First-principles data

GeSi₃ in #115, Ti(Si), chemically ordered alloy, 2g lattice site, coordination shell of 2 Si and 2 Ge with mean radius 2.38 Å, atoms exchanged with the pure elemental phases by hybrid DFT (HSE06) (remark: a hybrid suits this metal reservoir poorly; not checked against measurements) -> defect formation energy at mid-gap 1.86 eV, ground-state defect charge for EF − EV = Eg/2 0.00 e, formation energy at the VBM for charge state 0 1.86 eV, formation energy at the VBM for charge state -1 2.68 eV
sphalerite-type CdTe, vanadium substituting for Cd, Δμi = 0 for all elements, relative to the elemental phases by hybrid DFT (HSE06) (remark: a hybrid suits this metal reservoir poorly; not checked against measurements) -> defect formation energy at mid-gap 0.01 eV, ground-state defect charge for EF − EV = Eg/2 0.00 e, formation energy at the VBM for charge state +1 -0.61 eV, formation energy at the VBM for charge state 0 0.01 eV
Si-I, W(Si), Δμi = 0 for all elements, relative to the elemental phases by hybrid DFT (HSE06) (remark: a hybrid suits this metal reservoir poorly; not checked against measurements) -> defect formation energy at mid-gap 3.84 eV, ground-state defect charge for EF − EV = Eg/2 0.00 e, formation energy at the VBM for charge state 0 3.84 eV, formation energy at the VBM for charge state -1 4.92 eV
zinc-blende InSb in F-43m, interstitial Mg, with the pure elements as reservoirs by r2SCAN+rVV10 with HSE06 band edges (remark: an unsure finite-size correction; a lower state may be missing; not checked against measurements) -> defect formation energy at mid-gap -0.01 eV, ground-state defect charge for EF − EV = Eg/2 2 e